Computed values

Crystal, System, Functional, Remark, ΔE_B(O 1s) relative to C-bonded O in AcOH gas [eV]
"silicon (100) surface (2×1) whose dimers each carry one hydrogen atom and one OH group, with all the groups on the same side of the row", "O atom (in a molecule with no bond to the surface; bonded to C; accepting an H bond from O) of intact adsorbed acetic acid, at a coverage of 0.85/nm²", PBEsol ΔSCF on r2SCAN+rVV10 geometries, "not checked against measurements; at best metastable, as a reacted form is lower", -1.61